At the r2SCAN+rVV10 level, the reaction Ge-Ge + HCl → Ge-Cl + H-Ge of one molecule with one Ge-Ge bond in a-GeSe (at one 2.5 Å bond picked as typical, with the attacked Ge bonded to 3 Se and 1 Ge, and the leaving Ge to 4 Ge at angles of 82°, 107° and 112° to the bond, in the product) (remark: a learned potential made the glass) shows a Bader charge of the attacked Ge of 1.17 e, a Bader charge of the leaving Ge of 0.35 e, a Bader charge of the molecule's Cl of -0.56 e and a Bader charge of the transferred H of -0.29 e.
At the PBEsol level, wurtzite AlN co-doped with 25% Mg and 25% Zr on the cation sublattice, with the dopants forming complete columns along the c axis (no applied stress, Al24Mg12Zr12N48 supercell, polarity inversion in 48 f.u. via the lowest-energy unconstrained route found) (remark: not checked against measurements) shows a switching barrier of 34.6 meV per formula unit.
At the r2SCAN level, an indium–aluminum defect pair (In_{Si}–Al_{Si}) in diamond cubic Si (μ_tot(q = 0) = 0 μB, μ_tot(q = -1) = 1 μB) (remark: such values missed their lab check) shows a relaxation energy (charge 0, from the geometry of charge -1) of 0.13 eV, a Huang Rhys factor (charge 0, from the geometry of charge -1) of 6.2, an effective phonon energy (charge 0, along the 0/-1 configuration coordinate) of 20 meV, a relaxation energy (charge -1, from the geometry of charge 0) of 0.17 eV, a Huang Rhys factor (charge -1, from the geometry of charge 0) of 6.6 and an effective phonon energy (charge -1, along the 0/-1 configuration coordinate) of 26 meV.
At the harmonic transition-state theory on rev-vdW-DF2 level, the reaction N2H4* + Br* → NH2NH* + HBr* on Hf/N-terminated HfN(100) (remark: this method missed its lab check on barriers; freeing the products takes more than this barrier; the path's real top is probably higher; probably too high; only an estimate, as no saddle converged; a reactant or product has no intact minimum) shows a log10 of the forward rate constant in s⁻¹ (200 °C, per site at unit coverages) of -1.5, a log10 of the forward rate constant in s⁻¹ (300 °C, per site at unit coverages) of 1.3 and a log10 of the forward rate constant in s⁻¹ (400 °C, per site at unit coverages) of 3.3.
According to r2SCAN, dissolved Mn in VN (P-6m2) (rich limits set by the pure elements or spontaneous vacancies, ignoring other compounds) (remark: this method missed its lab check) has an equilibrium activation energy of diffusion by V vacancies, from its most stable site (V-rich) of 6.77 eV and an equilibrium activation energy of diffusion by V vacancies, from its most stable site (N-rich) of 4.07 eV.
According to r2SCAN on HSE06 geometries, an oxygen–gallium defect pair (O_{As}–Ga_{As}) in zincblende GaAs (charge 0, spin 1/2, about C1 symmetry, nucleus: As with 4 Ga at 2.44 to 2.60 Å, 3.8 Å from the atom with the most spin) (remark: the isotropic part lacks core polarization; in a test radical the isotropic part was over 25% off the all-electron value) has an isotropic ⁷⁵As hyperfine coupling a of 48.3 MHz and an axial ⁷⁵As hyperfine coupling b (A∥ = a + 2b) of 9.16 MHz.
According to r2SCAN, an O atom (bonded to 1 Ga and 3 Zn; 3.92 Å from the defect) at interstitial H (charge +1; as a hydroxyl; nearest metals Zn at 2.5 Å, Ga at 2.5 Å, Zn at 2.5 Å, Zn at 2.6 Å and Ga at 2.8 Å) in amorphous ternary oxide containing gallium and zinc in a mole ratio of 1 to 1 (remark: not checked against measurements; a learned potential made the glass; includes a lasting rearrangement of the glass; without the cell's charged background, about 0.2 eV higher per unit of positive charge; with the core hole its sign may differ) has an initial-state O 1s binding-energy shift (relative to its element's mean in the defect-free film) of 0.18 eV and an initial-state O 1s binding-energy shift (relative to the same atom without the defect) of 0.10 eV.
According to PBE0-D3(BJ)/SMD//B3LYP-D4, the aqueous cleavage of the P-O bond of PO(OH)2-OPO(OH)2 (a cluster model of phosphosilicate glass) by H3PO4 (3 further explicit waters, etchant at 1 mol/L, associative path) (remark: this method missed its lab check; the change with temperature is unreliable) has a log10 of the Eyring rate per bond in s⁻¹ (80 °C, 1 mol/L of etchant) of -4.0 and a log10 of the Eyring rate per bond in s⁻¹ (160 °C, 1 mol/L of etchant) of -1.0.
According to RPBE//rev-vdW-DF2, the reaction CH3CH2OH* → CH3CH2O* + H* on Ru(0001) precovered with 2.9 CH2CHCH2 per nm² (1.02 nm² cell) (remark: any barrier to entering the layer is left out) has an energy of the transition state relative to the gas-phase reactant of 0.98 eV.
At the RPBE//r2SCAN+rVV10 level, the etch step *Hf + *OH + HF(g) → *Hf-F + H2O(g) (HF turning OH into H2O) on amorphous HfO2 with an OH coverage of 6.7 nm⁻² (surface area of 1.19 nm² per cell) (remark: not checked against measurements; one patch of a glass that a learned potential made; other bonds change too) shows an activation barrier (from the adsorbed state) of 0.37 eV.
At the B3LYP-D4/C-PCM with no outer waters level, [WO(H3SiO4)(OH)2(H2O)2](aq) (distorted octahedral, doublet, ligand bound by 1 O, protonated at O ×3; ligand, in any protonation state: silicate) shows a O-H bond length of the most positive H of 0.972 Å, a zero-point energy of 334.4 kJ/mol and a coordination number of W of 6.
At the PBE0-D3(BJ)/SMD//B3LYP-D4 level, the aqueous oxidation of the Si-H bond of SiH3-H by peracetic acid with HF (3 further explicit waters, etchant at 1 mol/L, its parts already together, one-step oxidation) (remark: this method missed its lab check) shows a Gibbs energy barrier at 25 °C (largest rise from the reactants or any minimum reached first) of 116.0 kJ/mol and a log10 of the Eyring rate per bond in s⁻¹ (25 °C, 1 mol/L of preassociated etchant) of -7.5.
At the HSE06-D3(BJ)//r2SCAN+rVV10 level, the etch step *GaF + *NH + HF(g) + HF(g) → *GaF-F + *NH-H + HF(g) (HF splitting its H-F bond over GaF and NH, with a second HF as the proton's relay) on F/H-terminated GaN(10-10) (one F per surface Ga, one H per surface N) (simulation cell of 0.99 nm²) (remark: not checked against measurements; a better way to the gas may need less; a higher saddle may lie on the way; a lower path may exist; the saddle covers only a later part of the step) shows an overall barrier (largest rise from any state to a later one, desorption included) of 2.63 eV.
At the LDA level, AbC/BcA-stacked SnSSe over SnSe2 (S, Sn and Se planes from the bottom up) (anion positions in capital letters, lowest plane first, strained to remove the lattice mismatch) (remark: not checked against measurements) shows a valence band maximum relative to the vacuum above of -5.778 eV and a conduction band minimum relative to the vacuum above of -5.542 eV.
According to rev-vdW-DF2 on r2SCAN+rVV10 geometries, one H2O molecule in a-MgSiO3 (most favorable site in one cell, center to nearest glass atom 2.45 Å before insertion, shortest contact after insertion 1.81 Å for H–O) (remark: not checked against measurements; a learned potential made the glass; bonds of the glass change; for the intact gas, which may also react with the glass) has a solution energy (from the free gas, negative if bound) of -1.31 eV.
At the RPBE on rescaled r2SCAN geometries level, an isolated 0.29 nm thick (110) slab of Ta2Si (I4/mcm) (3 atomic layers, Ta termination top and bottom, bulk-truncated d_12(Ta–Si) = 0.75 Å) (remark: the relaxation wasn't fully converged; functionals differ widely on its moments; another spin state competes) shows a density of states at the Fermi level of 1.19 states/(eV atom).